DFT results

formula	functional	remark	result
glassy S38Sb13Te49	r2SCAN+rVV10	a learned potential made the glass	density 4.76 g/cm³
glassy Ge41S25Sb27Te7	r2SCAN+rVV10	a learned potential made the glass	density 4.873 g/cm³; Young's modulus 37.660 GPa; mean coordination 3.133; mean bond length 2.557 Å; formation energy -0.005 eV/atom